{"compound": "K3I2Br", "space_group": "P-3m1", "system": "(10-13)-oriented surface", "method": "r2SCAN", "specific surface energy [J/m2]": 0.17}
{"compound": "Mg5In3", "space_group": "Fmmm", "system": "(110)-oriented surface", "method": "r2SCAN", "specific surface energy [J/m2]": 0.54}
{"compound": "Re2Be", "space_group": "I4/mcm", "system": "(101)-oriented surface", "method": "r2SCAN", "specific surface energy [J/m2]": 3.82}
{"compound": "Rb2AsCl5", "space_group": "P2_1/c", "system": "(110)-oriented surface", "method": "r²SCAN+rVV10", "remark": "perhaps lowered by a distortion", "specific surface energy [J/m2]": 0.22}
{"compound": "SrMgO2", "space_group": "Pnma", "system": "(101)-oriented surface", "method": "r2SCAN", "specific surface energy [J/m2]": 1.01}
{"compound": "Nb3Al2", "space_group": "I4/mmm", "system": "(001) surface", "method": "r2SCAN", "specific surface energy [J/m2]": 2.14}
{"compound": "Co2Sn3Se3", "space_group": "R-3", "system": "(4-1-32)-oriented surface, NSP calculation", "method": "r2SCAN", "specific surface energy [J/m2]": 0.94}
{"compound": "Fe2CoB2", "space_group": "P4/mbm", "system": "(201)-oriented surface", "method": "r2SCAN", "specific surface energy [J/m2]": 2.51}
{"compound": "Ga8BiAs7", "space_group": "F-43m", "system": "(110) surface", "method": "r2SCAN", "specific surface energy [J/m2]": 0.61}
{"compound": "Mn4Co3", "space_group": "R-3", "system": "(12-32)-oriented surface", "method": "r2SCAN", "specific surface energy [J/m2]": 2.43}
{"compound": "In3CrF6", "space_group": "R-3", "system": "(12-32)-oriented surface", "method": "r²SCAN+U", "specific surface energy [J/m2]": 0.18}
{"compound": "Mn3RhAs4", "space_group": "P2/m", "system": "(011) surface", "method": "r2SCAN", "specific surface energy [J/m2]": 0.91}